{"compound": "CH3C* → CH2C* + H* on Ru(10-15)", "method": "harmonic transition-state theory on RPBE//rev-vdW-DF2", "log10 kf(200 °C) in s⁻¹": 9.3, "log10 kf(300 °C) in s⁻¹": 9.8, "log10 kf(400 °C) in s⁻¹": 10.2, "log10 of the reverse reaction rate per site in s⁻¹ at unit coverages and 300 °C": 6.4}